{"compound": "solid Nd(C12H22NO2)3 (C12H22NO2 has SMILES CCC(C=C([O-])C(C)(C)C)=NCCOC)", "system": "molecular crystal in the P-1 structure, primitive cell of 2 formula units", "method": "rev-vdW-DF2", "remark": "this method missed its lab check on differences between like compounds; melting and decomposition are ignored; this method overstates metal-organics' vapor pressures, on average over tenfold; this functional's sublimation energies depend on the pseudopotentials", "decadic logarithm of the saturation pressure p_sat in Pa at 25 °C": -12.6, "decadic logarithm of the saturation pressure p_sat in Pa at 225 °C": 0.3, "decadic logarithm of the saturation pressure p_sat in Pa at 275 °C": 2.0, "decadic logarithm of the saturation pressure p_sat in Pa at 325 °C": 3.5, "T_sub(P_vap = 1 Torr) [K]": 551}